First-principles data

Crystal & System & Functional & Remark & Result \\
\hline
β-Si3N4(0001) with 6.0 NH2 and 6.0 NH per nm² & reaction N-InMe2* + N2H4 → N-InMe(NHNH2)* + CH4 (co-reactant's ligand exchange; following N-H* + InMe3 → N-InMe2* + CH4; the grafted In is bonded to one N and two NH2 of the surface), 1.50 nm² cell & r2SCAN+rVV10 & charges from the smooth valence density & Bader charge of the reacting In atom at the transition state 1.56 e; Bader charge of the reacting C atom at the transition state -0.29 e; Bader charge of the reacting N atom at the transition state -0.92 e; Bader charge of the reacting H atom at the transition state 0.45 e \\
non-crystalline GeS2 & reaction Ge-S + NH3 → Ge-NH2 + H-S of one molecule with one Ge-S bond, at one 2.14 Å bond picked for a low transition state, with the attacked Ge bonded to 3 S, and the leaving S to 2 Ge at an angle of 100° to the bond & rev-vdW-DF2 on r2SCAN+rVV10 geometries & barely checked against measurements; a learned potential made the glass; probably about 0.2 eV too low, to judge by coupled cluster on molecules; the attacked bond doesn't fully break & transition-state energy (relative to the free gas and the empty glass) -0.17 eV; activation barrier (from the molecule's lowest state beside the bond) 1.55 eV \\
(-111)-oriented monoclinic ZrO2 after surface hydroxylation (4.5 × 10¹⁴ OH/cm² in bridging sites) & Zr atom (in C5H5Zr; bonded to 5 C, and to 3 O of the surface) of the adsorbed product of the step O-H* + (O)2Zr(C5H5)(NMe2)* → (O)3Zr(C5H5)* + HNMe2 (earlier: ZrCp(NMe2)3 binds at O-H and loses NMe2 as HNMe2, then the grafted group loses NMe2 as HNMe2 to another O-H), coverage 0.75 per nm² & r2SCAN ΔSCF on r2SCAN+rVV10 geometries & its lab check passed, but had no case like this; the product may have lower forms; less sure for a transition metal in a compound & core-level Zr 3d5/2 binding-energy shift (relative to the substrate's own line) -0.23 eV; initial-state part of the Zr 3d5/2 shift (relative to the substrate's own line) -0.31 eV; final-state (screening) part of the Zr 3d5/2 shift (relative to the substrate's own line) 0.08 eV \\
α-cristobalite SiO2(101) with 4.9 single silanols per nm² & O atom (in a molecule with no bond to the surface; bonded to H and C; accepting 2 H bonds from O, donating an H bond to O) of intact adsorbed tBuOH, coverage 0.61 per nm² & HSE06 ΔSCF on r2SCAN+rVV10 geometries & its lab check passed, but had no case like this & core-level O 1s binding energy (from the vacuum level of the adsorbate-free surface, calibrated to one measured line) 538.44 eV; core-level O 1s binding-energy shift (relative to the substrate's own line) 0.49 eV \\